We ran r2SCAN+U on ZnVO3 [Cmcm] and found that its enthalpy of formation is -2.17 eV/atom.